| Compound | Space group | System | Method | Electronic density of states near the Fermi level (within about 0.4 eV) [states/eV per atom] |
|---|---|---|---|---|
| Ba₂Au₄In₃Sb | C222, No. 21 | Cd substituting for In (5-fold site), 1 in 9 | r²SCAN+rVV10 | 0.481 |
| A15 V3Au | Pm-3n | Ge substituting for V, 1 in 24 | DFT (r2SCAN) | 1.219 |